With EAM (force field), we obtain for the (100) surface of Ag3Cu (P4/nmm) (5.7 Å film) a surface energy σ of 1.08 J m-2.

With HSE06, we obtain for the (110) surface of CuGaOS (P21/c) (8.9 Å film) a surface energy σ of 0.34 J m-2.

Calculations on the (010) face of gallium aluminum nitride (GaAl2N3) (Cc, #9) (9.4 Å film) with r2SCAN yield a surface energy σ of 2.28 J m-2.

With PBEsol, we obtain for the (11-20) face of Co-Pd-Ni compound Co2Pd2Ni (R3m, #160) (6.5 Å film) a surface energy σ of 2.13 J m-2.

Calculations on the (110) surface of BaCrO4 (I41/amd) (11.1 Å film) with SCAN+rVV10 (remark: doubtful: it includes the strain energy of another functional's geometry) yield a surface energy σ of 0.47 J m-2.

With rev-vdW-DF2, we obtain for the (010) face of V-Cr compound VCr5 (Cmmm, #65) (12.0 Å film) (remark: doubtful: it includes the strain energy of another functional's geometry) a surface energy σ of 3.54 J m-2.

With r2SCAN+D3(BJ)-ATM, we obtain for the (110) face of Ba-Pt-Zn compound BaPtZn3 (Cmc21, #36) (8.1 Å film) a surface energy σ of 0.87 J m-2.

With HSE06, we obtain for the (11-20) surface of Mo2CSi (P-6m2) (8.9 Å film) (remark: doubtful: it includes the strain energy of another functional's geometry) a surface energy σ of 2.61 J m-2.